Calculated properties

According to N12, tetragonal Co$_4$Ge$_6$Zr (001) [I$\bar{4}$2m] (12.8 Å thick film) has a DOS within ~0.2 eV of E$_F$ of 0.483 states/eV per atom. At the MACE-MPA-0 (machine-learned potential) level, a neutral indium vacancy (site 2 of 5) in orthorhombic ordered InP$_{0.5}$As$_{0.5}$ [Pmm2] (32-atom supercell, referenced to the pure elements) shows a defect formation enthalpy ΔH$_f$ of 3.1 eV.